| formula | symmetry | case | method | remark | result |
|---|---|---|---|---|---|
| SnPd2Er | - | (110) slab, ~9 Å thick, outermost Er replaced by Y | DFT-PBEsol | doubtful | electronic DOS in a window of about ±0.2 eV centered on the Fermi energy 1.449 states/eV per atom; degree of spin polarisation around E_F -60.31 % |
| monoclinic Nb6Ti2Zr | C2/m | (001) facet, 14.0-Å-thick slab | HSE12s+SOC | - | computed VBM–CBM gap 0.0 eV |